Simulation summary

A neutral oxygen monovacancy (VO) (site 2 of 2) in Na5NpO6 [C2/m] (supercell size: 36 atoms) was studied in HSE06, where its theoretical HOMO-LUMO energy gap ΔE_HL equals 2.005 eV, its net spin magnetization integrated over the cell equals 2 Bohr magnetons and its maximum local spin moment equals 1.254 Bohr magnetons.
Within PBEsol, Au2Ag6Sb [Immm] is found to have a ΔH_f of 0.00 eV per atom.
Within PBEsol, Tb2B2C3 [Cmmm] is found to have an atomic volume of 11.3 Å^3/atom.
An antimony-on-tin substitution (SbSn) (site 1 of 2) in Ge3Sn2SiN8 [Pm] (sublattice concentration 1/4) was studied in r²SCAN, where its net spin magnetization integrated over the cell equals 0.999 Bohr magnetons and its maximum local spin moment equals 0.264 Bohr magnetons.